Simulation summary

Compound	Space group	Functional	Result
inverse Heusler CoFe2Ge	-	r2SCAN	average Bader charge of Fe 0.18 e; average Bader charge of Co -0.18 e; average Bader charge of Ge -0.17 e
lithium neptunium chloride LiNp2Cl11	No. 72	r2SCAN+rVV10	average atomic basin volume of lithium from Bader analysis 4.4 Å³; average atomic basin volume of neptunium from Bader analysis 17.2 Å³; average atomic basin volume of chlorine from Bader analysis 32.9 Å³
C5H5CuN4	No. 29	r2SCAN with spin–orbit coupling	valence-band spin splitting 3 meV; spin-splitting energy ΔE (CB) 0.00 meV
K2Li2PuO4	C2/m	r2SCAN	atomic volume 14.2 Å³ per atom
CuNiSe2	Pc	HSE06	largest magnitude of the magnetisation integrated over one Ni-centred atomic sphere 1.23 μB; largest magnitude of the magnetisation integrated over one Cu-centred atomic sphere 0.13 μB
MnSrSi2O6	No. 15	r2SCAN+U	energy offset ΔE to the next same-spin valence band 0.02 eV
AlIr2Co2Mn2Si	No. 115	r2SCAN	DOS at the Fermi level (SOC included) 0.32 per eV per atom; cohesive energy with SOC 5.18 eV/atom
Cr-Mn-Pd compound CrMnPd6	No. 123	r2SCAN	shortest Cr–Pd bond length 2.75 angstrom; shortest Mn–Pd bond length 2.75 angstrom; nearest-neighbour Pd–Pd distance 2.75 angstrom
zirconium iron boride ZrFe4B	No. 191	r2SCAN with spin–orbit coupling	anisotropy constant K -0.36 MJ/m³; MAE -0.041 meV per magnetic atom; μ₀M_spin 1.27 T
thallium titanium tin chloride TlTiSnCl6	No. 15	r2SCAN+U+rVV10 shifted to the HSE06 gap	refractive index at 589 nm at 14° to the c axis 1.99; refractive index n along [010] at λ = 589 nm 2.01; refractive index at 589 nm for light polarized at 11° to a 2.20
dysprosium platinum phosphide DyPt8P2	No. 12	r2SCAN	reflectivity at 450 nm 53 %; reflectivity at 550 nm 56 %; reflectivity at 633 nm 58 %; reflectivity at 650 nm 59 %
K2Sb4O7	No. 15	r2SCAN	ΔHf -1.55 eV/atom